Simulation summary

Ru3Zn2Si (P2/m, #10) by HSEsol => density of states within about 0.4 eV of the Fermi level 0.675 states/eV per atom